Calculations on silicon incorporated on the hafnium sublattice next to carbon incorporated on the oxygen sublattice in m-HfO2 (4-fold Hf-coordinated O site, mean distance 2.20 Å, total magnetic moment 1 μB for q = -1 and 0 μB for q = -2) with r²SCAN (remark: one charge is never the lowest (negative U); such values missed their lab check) yield a Franck–Condon relaxation energy in charge state -1 after a vertical transition from charge state -2 of 1.01 eV, an electron–phonon coupling strength (Huang–Rhys factor) in charge state -1, from the geometry of charge state -2 of 27, an effective phonon energy at charge -1, -1/-2 configuration coordinate of 31 meV, a Franck–Condon relaxation energy in charge state -2 after a vertical transition from charge state -1 of 1.02 eV, an electron–phonon coupling strength (Huang–Rhys factor) in charge state -2, from the geometry of charge state -1 of 27 and an effective phonon energy at charge -2, -1/-2 configuration coordinate of 32 meV.